[DFT (PBE)] SnSi3Ge4 (Pm): mean atomic volume = 23.7 Å³ per atom
[rSCAN] Mg2PI (P3m1) (remark: doubtful): harmonic mean of the directional hole effective masses = 0.523 m_e
[PET-OMat-S (machine-learned potential)] VReS4 (P-6m2) (remark: doubtful: it includes the strain energy of another functional's geometry): ΔEf = -0.58 eV atom⁻¹
[Tersoff (force field)] Ge3Si5 (Pmm2), ε_biax = +3% in the (001) plane: energy difference ΔE with respect to the unstrained lattice = 16.76 meV atom⁻¹, average of the two in-plane principal stresses (tension taken as positive) = 4.142 GPa
[SevenNet-l3i5 (machine-learned potential)] MgCdZn2O4 (P3m1), ε_biax = +1.5% in the (11-20) plane: mean atomic volume = 13.6 Å³ per atom
[revPBE] RhCo2Ag (P3m1) (remark: doubtful: it includes the strain energy of another functional's geometry): ΔEf = 0.18 eV atom⁻¹
[DFT (PBEsol)] Cu4InGa3O8 (P-3m1), +1.5% shear strain between [11-20] and [0001]: electron effective mass m* = 0.54 m_e
[DFT (PBE)] Pb2LaNbO6 (C2/m): cell parameter a = 10.14 Å, unit cell dimension b = 5.974 Å, unit-cell edge length c = 6.278 Å, crystallographic density Dx = 7.769 g cm⁻³, mean nearest-neighbour (NN) spacing = 2.145 Å, conventional unit cell angle β = 123.4 °